ordered Sn0.375Ge0.375Si0.25 in Pmm2, uniaxially strained by -1% along [010]
functional: GFN1-xTB (tight binding)
strain-induced change in total energy: 0.619 meV per atom
uniaxial stress (tension positive): -0.638 GPa

CdGa3O12Sc3Zn2 in Cm, uniaxially strained by -1% along [010]
functional: PET-OMAD-S (machine-learned potential)
strain-induced change in total energy: 0.590 meV per atom
uniaxial stress (tension positive): -1.641 GPa

ordered Mg0.2Zn0.8S in R3m, ε_biax = +1.5% in the (0001) plane
functional: PET-OMat-S (machine-learned potential)
strain-induced change in total energy: 3.840 meV per atom
average in-plane stress (tensile positive): 1.922 GPa

GaAlPAs in P3m1, -0.5% biaxial strain in the (0001) plane
functional: GFN1-xTB (tight binding)
strain-induced change in total energy: 0.488 meV per atom
average in-plane stress (tensile positive): -0.707 GPa

ordered Cd0.5Hg0.5Se in P3m1, ε_biax = -1% in the (0001) plane
functional: Stillinger-Weber (force field)
strain-induced change in total energy: 1.822 meV per atom
average in-plane stress (tensile positive): -0.980 GPa

SSe5Sn4Te2 in P3m1, +3% biaxial strain in (0001), no Poisson relaxation
functional: PBE+D3
remark: doubtful
strain-induced change in total energy: 15.81 meV per atom

MgSe2Sr in R-3m, ε_biax = -0.75% in the (0001) plane
functional: PBEsol
strain-induced change in total energy: 0.918 meV per atom
average in-plane stress (tensile positive): -0.759 GPa

Fe2MnNi7Pd2 in Pmm2, uniaxially strained by -0.8% along [010]
functional: SevenNet-l3i5 (machine-learned potential)
strain-induced change in total energy: 0.297 meV per atom
uniaxial stress (tension positive): -0.993 GPa

InAlO3 in R32, -0.8% biaxial strain in the (11-20) plane
functional: PBEsol
strain-induced change in total energy: 1.522 meV per atom
average in-plane stress (tensile positive): -2.655 GPa

Ga2LaPd in Cmmm, -3% strain along the [001] axis, no transverse cell relaxation
functional: MACE-MPA-0 (machine-learned potential)
strain-induced change in total energy: 5.623 meV per atom
uniaxial stress (tension positive): -2.783 GPa

Ge2STe in Pm, +1.6% biaxial strain in the (100) plane
functional: PET-OMat-S (machine-learned potential)
strain-induced change in total energy: 1.636 meV per atom
average in-plane stress (tensile positive): 0.594 GPa

wurtzite GaN in P63mc, -0.5% uniaxial strain along [11-20]
functional: Stillinger-Weber (force field)
strain-induced change in total energy: 0.252 meV per atom
uniaxial stress (tension positive): -1.402 GPa

ordered In0.75Al0.25N in Pm, -2.25% strain along the [010] axis, no transverse cell relaxation
functional: PBE
strain-induced change in total energy: 5.734 meV per atom
uniaxial stress (tension positive): -5.319 GPa

B2FeNi in Pmn2_1, +2.4% biaxial strain in (001), no Poisson relaxation
functional: PBE
strain-induced change in total energy: 16.93 meV per atom
average in-plane stress (tensile positive): 13.53 GPa

otavite (CCdO3) in R-3c, ε_biax = -2.4% in the (10-10) plane
functional: PET-OMat-S (machine-learned potential)
strain-induced change in total energy: 5.440 meV per atom
average in-plane stress (tensile positive): -3.026 GPa

WMoS4 in P-6m2, +3% biaxial strain in the (0001) plane
functional: LDA
strain-induced change in total energy: 27.03 meV per atom
average in-plane stress (tensile positive): 8.323 GPa